Computed values

| Formula | System | Method | Remark | Result |
|---|---|---|---|---|
| bare InP(110) | Cl atom (in Cl3Si; bonded to Si; one of 3 alike) of reacted SiCl4 (split into Cl3Si (on P) and Cl (on In)), coverage 0.68 per nm² | HSE06 ΔSCF on r2SCAN+rVV10 geometries | not checked against measurements; other products may be lower | Cl 2p3/2 binding energy shift relative to Cl bonded to Si in gas-phase SiCl$_4$ -1.67 eV |
| clean (110) face of SnO$_2$ in the rutile structure | Cl atom (bonded to Sn of the surface) of reacted SiMe3Cl (split into C3H9Si (on O) and Cl (on Sn)), coverage 0.78 per nm² | HSE06 ΔSCF on r2SCAN+rVV10 geometries | not checked against measurements; other products may be lower | Cl 2p3/2 core-electron binding energy (CEBE) shift referenced to Cl attached to Si in an isolated Si(CH3)3Cl molecule -0.96 eV |
| adsorbate-free W(110) | Cl atom (bonded to Al) of intact adsorbed AlCl3, coverage 0.88 per nm² | r2SCAN ΔSCF on r2SCAN+rVV10 geometries | not checked against measurements; at best metastable, as a reacted form is lower; a charge-transfer final state, so the main line may lie higher | Cl 2p3/2 binding energy shift relative to Cl bonded to Al in gas-phase AlCl$_3$ (work function of the adsorbate-free surface added) -2.97 eV; electronic relaxation part of the work-function-corrected chlorine 2p3/2 XPS shift vs. Cl attached to Al in AlCl$_3$ vapour (Φ of the adsorbate-free surface added) -2.14 eV |
| amorphous HfO2 with 6.7 F per nm² | Cl atom (bonded to Al) of intact adsorbed AlCl3, coverage 0.84 per nm² | r2SCAN ΔSCF on r2SCAN+rVV10 geometries | not checked against measurements; one small patch, and a learned potential made the glass; the surface is metastable, as it has a lower form | Cl 2p3/2 binding energy shift relative to Cl bonded to Al in gas-phase AlCl$_3$ -0.82 eV; ΔBE_initial(Cl 2p3/2) vs. Cl bonded to Al in AlCl$_3$(g) 0.14 eV; final-state effect on the Cl 2p3/2 core-electron binding energy shift from Cl bonded to Al in gaseous AlCl$_3$ -0.96 eV |
| OH-terminated amorphous SiO$_2$ (4.1 OH nm⁻²) | Cl atom (in Cl2Sn; bonded to Sn; one of 2 alike) of the adsorbed product of the step O-H* + O-SnCl3* → (O)2SnCl2* + HCl (earlier: SnCl4 binds at O-H and loses Cl as HCl), coverage 0.69 per nm² | PBEsol ΔSCF on r2SCAN+rVV10 geometries | not checked against measurements; one small patch, and a learned potential made the glass; the surface is metastable, as it has a lower form; the product may have lower forms | Cl 2p3/2 binding energy shift relative to Cl bonded to Sn in gas-phase SnCl$_4$ -0.68 eV |
| bare C54-TiSi2(001) | Cl atom (bonded to Ta) of intact adsorbed TaCl5, coverage 0.64 per nm² | r2SCAN ΔSCF on r2SCAN+rVV10 geometries | not checked against measurements; the thin slab distorts; the surface is metastable, as it has a lower form; at best metastable, as a reacted form is lower; a charge-transfer final state, so the main line may lie higher | ΔE$_B$(Cl 2p3/2) + Φ(adsorbate-free surface), relative to the average over 5 Cl bonded to Ta in gaseous TaCl$_5$ -4.83 eV; final-state (screening) part of the Cl 2p3/2 shift (relative to Cl bonded to Ta in gaseous TaCl5, a mean over 5 such atoms, after adding the adsorbate-free surface's work function) -1.76 eV |
| adsorbate-free Ta(110) | Cl atom (bonded to 3 Ta of the surface; one of 2 alike) of reacted SiHCl3 (split into ClSi (on Ta), H (on Ta) and 2 × Cl (on Ta)), coverage 0.81 per nm² | RPBE ΔSCF on r2SCAN+rVV10 geometries | not checked against measurements; other products may be lower | Cl 2p3/2 binding energy shift relative to Cl bonded to Si in gas-phase SiHCl$_3$ (work function of the adsorbate-free surface added) -2.19 eV |
| bare Co(0001) | Cl atom (in ClMoO2; bonded to Mo) of the adsorbed product of the step MoO2Cl2 → MoO2Cl* + Cl*, coverage 1.19 per nm² | r2SCAN ΔSCF on r2SCAN+rVV10 geometries | not checked against measurements; the product may have lower forms | Cl 2p3/2 binding energy shift relative to Cl bonded to Mo in gas-phase MoO$_2$Cl$_2$ (work function of the adsorbate-free surface added) -3.13 eV; Cl 2p3/2 BE shift, initial-state part (adsorbate-free surface WF added, reference: Cl bonded to Mo in gas-phase MoO$_2$Cl$_2$) -0.67 eV; electronic relaxation part of the work-function-corrected chlorine 2p3/2 XPS shift vs. Cl attached to Mo in MoO$_2$Cl$_2$ vapour (Φ of the adsorbate-free surface added) -2.46 eV |
| clean (111) surface of Cu$_2$O | Cl atom (bonded to Cu of the surface) of reacted SiHCl3 (split into Cl2HSi (on Cu and O) and Cl (on Cu)), coverage 0.81 per nm² | PBEsol ΔSCF on r2SCAN+rVV10 geometries | not checked against measurements; another termination may be more stable; the surface is metastable, as it has a lower form; includes a rearrangement of the slab; other products may be lower | Cl 2p3/2 binding energy shift relative to Cl bonded to Si in gas-phase SiHCl$_3$ -3.37 eV |
| adsorbate-free Mo(110) | Cl atom (bonded to Si) of intact adsorbed SiMeCl3, coverage 0.89 per nm² | PBEsol ΔSCF on r2SCAN+rVV10 geometries | not checked against measurements; at best metastable, as a reacted form is lower; the hole is probably overscreened in this small cell; a charge-transfer final state, so the main line may lie higher | core-level Cl 2p3/2 binding-energy shift (relative to Cl bonded to Si in gaseous SiMeCl3, after adding the adsorbate-free surface's work function) -0.83 eV |
| clean (10$\bar{1}$0) surface of GaN | Cl atom (in Cl3Si; bonded to Si, and to Ga of the surface) of reacted SiCl4 (split into Cl3Si (on Ga and N) and Cl (on Ga)), coverage 1.01 per nm² | HSE06 ΔSCF on r2SCAN+rVV10 geometries | not checked against measurements; other products may be lower | Cl 2p3/2 binding energy shift relative to Cl bonded to Si in gas-phase SiCl$_4$ -1.32 eV |
| bare (0001) surface of α-Al$_2$O$_3$ | Cl atom (bonded to Al of the surface) of reacted NbCl5 (split into Cl4Nb (on Al and O) and Cl (on Al)), coverage 0.73 per nm² | r2SCAN ΔSCF on r2SCAN+rVV10 geometries | not checked against measurements; other products may be lower | core-level Cl 2p3/2 binding-energy shift relative to Cl bonded to Nb in gaseous NbCl$_5$, a mean over 5 such atoms -2.86 eV; initial-state term of the Cl 2p3/2 core-level binding-energy shift relative to Cl with an Nb neighbour in gaseous NbCl$_5$, averaged over 5 such atoms -2.66 eV; final-state (screening) contribution to the Cl 2p3/2 binding-energy shift relative to Cl bonded to Nb in gaseous NbCl$_5$, averaged over 5 such atoms -0.20 eV |
| clean (110) surface of NiAl | Cl atom (bonded to Ta) of intact adsorbed TaCl5, coverage 1.08 per nm² | r2SCAN ΔSCF on r2SCAN+rVV10 geometries | not checked against measurements; a charge-transfer final state, so the main line may lie higher | ΔE$_B$(Cl 2p3/2) + Φ(adsorbate-free surface), relative to the average over 5 Cl bonded to Ta in gaseous TaCl$_5$ -3.49 eV; final-state (screening) part of the Cl 2p3/2 shift (relative to Cl bonded to Ta in gaseous TaCl5, a mean over 5 such atoms, after adding the adsorbate-free surface's work function) -2.14 eV |
| fluorinated w-ZnO(10$\bar{1}$0), 11.9 F nm⁻² | Cl atom (bonded to Hf, and to 2 Zn of the surface) of intact adsorbed HfCl4, coverage 0.75 per nm² | PBEsol ΔSCF on r2SCAN+rVV10 geometries | not checked against measurements; the surface is metastable, as it has a lower form; at best metastable, as a reacted form is lower; a bond of the surface opens | Cl 2p3/2 binding energy shift relative to Cl bonded to Hf in gas-phase HfCl$_4$ -0.23 eV |
| H–Si(100)(2×1) with one Si–H bond per dimer atom | Cl atom (bonded to Mo, and to Si of the surface) of intact adsorbed MoOCl4, coverage 0.85 per nm² | HSE06 ΔSCF on r2SCAN+rVV10 geometries | not checked against measurements; partly dissociated, with a bond stretched by over 18%; at best metastable, as a reacted form is lower; a bond of the surface opens | Cl 2p3/2 binding energy shift relative to Cl bonded to Mo in gas-phase MoOCl$_4$ -1.59 eV |
| bare, distorted (100) surface of cubic TaN | Cl atom (bonded to B) of intact adsorbed BCl3, coverage 0.65 per nm² | RPBE ΔSCF on r2SCAN+rVV10 geometries | not checked against measurements; the thin slab distorts; the surface is metastable, as it has a lower form; the slab is probably too thin, so it may be 0.4 eV off; a bond of the surface opens | Cl 2p3/2 binding energy shift relative to Cl bonded to B in gas-phase BCl$_3$ (work function of the adsorbate-free surface added) -3.27 eV |